First-principles data

Calculations on Hg₃SeS₂ (space group Cc) with r²SCAN yield a net magnetic moment of 0.00 μB per atom. Calculations on Fe₅Ir₃ (space group Cmmm) with r²SCAN+rVV10 yield a net magnetic moment of 2.31 μB per atom. Calculations on cubic ZnIn₂S₄ with r²SCAN yield a net magnetic moment of 0.00 μB per atom. Calculations on MnPd4 (space group I4/m) with r²SCAN yield a net magnetic moment of 0.00 μB per atom. Calculations on ZrCu₄In (space group F4̄3m) with r²SCAN+rVV10 yield a net magnetic moment of 0.00 μB per atom. Calculations on MgCoNi (space group Amm2) with r²SCAN yield a net magnetic moment of 0.67 μB per atom. With HSE06, we obtain for CdGe₂O₅ (space group P1̄) a net magnetic moment of 0.00 μB per atom. With PBEsol, we obtain for half-Heusler MgNiSb a net magnetic moment of 0.00 μB per atom. With rev-vdW-DF2, we obtain for Ca₂As (space group R3̄m) a net magnetic moment of 0.00 μB per atom. Calculations on Ca₃Ta₂O₈ (space group I4₁/a) with r²SCAN yield a net magnetic moment of 0.00 μB per atom. With r²SCAN+rVV10, we obtain for Ba₆Sb₃O (space group Cmc2₁) (remark: the magnetic order is undecided) a net magnetic moment of 0.09 μB per atom. Calculations on Cs₂P₃ (space group Fmmm) with HSEsol yield a net magnetic moment of 0.00 μB per atom. Calculations on TcAl₂ (space group Fddd) with r²SCAN yield a net magnetic moment of 0.26 μB per atom. Calculations on cubic perovskite ScRh₃B with r²SCAN yield a net magnetic moment of 0.00 μB per atom. Calculations on Ti₃Fe₅P₄ (space group Pm) with r²SCAN yield a net magnetic moment of 0.00 μB per atom. Calculations on CdZnTeSe (space group R3m) with HSE06+D3 yield a net magnetic moment of 0.00 μB per atom. Calculations on chalcopyrite InGaP₂ with HSE06 yield a net magnetic moment of 0.00 μB per atom. Calculations on V₂Si₂O₇ (space group P1̄) with r²SCAN+rVV10 yield a net magnetic moment of 0.00 μB per atom. With r²SCANh, we obtain for CuInTeS (space group Cc) a net magnetic moment of 0.00 μB per atom. With r²SCAN, we obtain for Rh2Pt5 (space group C2/m) a net magnetic moment of 0.57 μB per atom. With r²SCAN, we obtain for scheelite-type KTcO₄ (space group I4₁/a) a net magnetic moment of 0.00 μB per atom. With r²SCAN, we obtain for Nb₃SiN (space group Cmcm) a net magnetic moment of 0.00 μB per atom. With r²SCAN+rVV10, we obtain for Sc₂Mg₃ (space group I4/mmm) a net magnetic moment of 0.00 μB per atom. With r²SCAN, we obtain for Gd2ICl5 (space group Pm) (remark: the magnetic order is undecided) a net magnetic moment of 1.75 μB per atom.